Task: estimate the DFT (r2SCAN) result for ilmenite-type LiNbO3 [R-3].
Answer: formation energy per atom -2.83 eV/atom
As measured, LiNbO3 (R3c) has a formation enthalpy of -1338 kJ/mol.

Q: What does rVV10 give for C2H10N2OS3W [No. 14]?
A: The formation energy per atom is -0.49 eV/atom.

Task: estimate the DFT (r2SCAN) result for Cr2Ga2Y [No. 139].
Answer: formation energy per atom -0.35 eV/atom

Q: What does DFT (LDA) give for Ga4NbO8 [No. 12] (remark: doubtful: it includes the strain energy of another functional's geometry)?
A: The formation energy per atom is -2.36 eV/atom.